[PBEsol+DMFT] Fe3CoNi2 (space group C2/m): largest lasting moment of a d shell in the paramagnet = 1.980 μB, largest instantaneous moment of a d shell = 2.449 μB
[PET-OMat-S (machine-learned potential)] rhombohedral ordered LuTe0.5S0.5 (space group #166): bulk modulus = 79 GPa
[HSE] orthorhombic NaLi2Ba3SbBi2 (space group #46): calculated band gap = 1.2 eV
[HSE] tetragonal Cs2SnClBr5 (space group #107): volume = 38 Å³/atom
[MS1] Ir2InB (space group Cmcm): calculated band gap = 0.0 eV
[BEEF-vdW] Hf2ZrTi3Sn3 (space group Amm2): volume = 21 Å³/atom
[vdW-DF2] tetragonal MgPd4Pt4 (space group #139) (remark: doubtful: it includes the strain energy of another functional's geometry): formation energy = -0.2 eV/atom
[PET-OMat-S (machine-learned potential)] Rb2PbTe2 (space group Ibam), +1.5% biaxial strain in the (001) plane: volume = 50 Å³/atom
[r²SCAN] tetragonal YLuP (space group #129): formation energy = -1.1 eV/atom
[vdW-DF] tetragonal Ca2ZrO4 (space group #139): lowest optical phonon at the zone centre (negative if imaginary) = -118.9 cm⁻¹
[HSE] orthorhombic Zr4N3 (space group #65), lattice fixed to that of Ti4N3: calculated band gap = 0.0 eV
[HSE] monoclinic BeCuGaSe3 (space group #8), Cm chemical order, 57% hetero-pairs: calculated band gap = 0.9 eV
[HSE] Cu2ZnSnS4 (space group I-4): calculated band gap = 1.5 eV
[r²SCAN] trigonal Sc6C (space group #162): volume = 22 Å³/atom
[HSE] monoclinic Ag7Au (space group #12): density of states within about 0.2 eV of the Fermi level = 0.208 states/eV per atom
[PET-OMAD-S (machine-learned potential)] hexagonal tungsten digermanide (space group #180): elastic constant C44 = 108.8 GPa, Poisson's ratio (Hill average) = 0.255, longitudinal speed of sound in a polycrystal = 5.223 km/s, transverse speed of sound in a polycrystal = 2.994 km/s, elastic Debye temperature = 402.5 K
[GGA-PBEsol] rhombohedral MgSn3S2Se2 (space group #166): formation energy = -0.6 eV/atom
[HSE] monoclinic Bi2Si2O7 (space group #12), (001)-plane biaxial strain: +1%, cell clamped out of plane: calculated smallest direct gap = 3.517 eV, hole mass (harmonic mean over directions) = 0.867 m_e, energy relative to the unstrained cell = 2.127 meV/atom, mean in-plane stress, positive in tension = 2.780 GPa
[MACE-MPA-0 (machine-learned potential)] MnFeCo4Ga2 (space group R3m), R3m order with 75% unlike pairs: formation energy = -0.2 eV/atom
[GGA-PBEsol] tetragonal ZnTiGa2 (space group #123): bulk modulus = 118 GPa
[r²SCAN] orthorhombic ordered In0.875Al0.125Sb (space group #25), uniaxially strained by -1.5% along [001] (remark: doubtful: the cell's symmetry or starting geometry may have kept it from a lower structure): mean transverse strain = 0.196 %
[GGA-PBEsol] monoclinic ordered TaSi0.5Ge1.5 (space group #5): volume = 16 Å³/atom
[r²SCAN] tetragonal Pd4Ge (space group #125), lattice fixed to that of Au4Ge: mean distance to the nearest neighbour = 2.564 Å, mean distance from the Pd site to its 10 nearest neighbours = 2.945 Å
[WC] monoclinic Cd6S2SeTe3 (space group #8) (remark: doubtful: it includes the strain energy of another functional's geometry): formation energy = -0.5 eV/atom